Calculated properties

hexagonal ZrOsGa (space group P6̄2m) by r²SCAN => formation enthalpy -0.62 eV/atom
orthorhombic Rb₂Pt₃Te₄ (space group Fmmm) by GGA-PBEsol => electron effective mass 0.45 m0
LaCuGa2 (space group R-3m) by GGA-PBEsol => average DOS within approximately ±0.2 eV of the Fermi level 0.533 states/eV per atom, average Fermi velocity 4.796 10⁵ m/s, G_Hill 45.51 GPa, VRH-averaged elastic modulus E 115.0 GPa, second-order elastic constant C11 159.0 GPa, second-order elastic constant C12 51.02 GPa
trigonal InGaPBi (space group P3m1) by r²SCAN => formation enthalpy -0.17 eV/atom
TaTi2W3 (space group Amm2) by HSE => lowest zone-centre optic mode frequency (negative when imaginary) 125.5 1/cm
tetragonal LuNa₂GaS₄ (space group I4̄) by GGA-PBEsol => lowest zone-centre optic mode frequency (negative when imaginary) 81.52 1/cm, direction-averaged optical dielectric constant 4.272, mean long-wavelength refractive index 2.067, birefringence n∥ − n⊥ relative to the optic axis 0.000
cubic CrC (space group Fm3̄m), under biaxial strain of +0.8% in the (110) plane by PET-OMat-S (machine-learned potential) (remark: without LO-TO splitting) => ω_max(Γ) 414 1/cm
Hf5Au (space group P4/mmm) by r²SCAN => V/N 21.4 Å³ per atom
tetragonal Ti₂PtAg (space group P4/mmm) by MACE-MPA-0 (machine-learned potential) => second-order elastic constant C44 65.81 GPa, Voigt-Reuss-Hill Poisson ratio ν_VRH 0.388, polycrystalline longitudinal sound velocity 4.415 km s⁻¹, polycrystalline transverse sound velocity 1.891 km s⁻¹, ΘD (elastic) 250.9 K
trigonal Zr₃Sn₂S₅Se₅ (space group P3m1) by r²SCAN+D3(BJ) => electron effective mass 0.48 m0
K2BeO2 (space group I4/mmm) by HSEsol => calculated energy band gap 4.21 eV
triclinic MgIn₂SeS₃ (space group P1), uniaxially strained by +1.2% along [100] by r²SCAN => lowest zone-centre optic mode frequency (negative when imaginary) 78.28 1/cm, direction-averaged optical dielectric constant 5.077, mean long-wavelength refractive index 2.253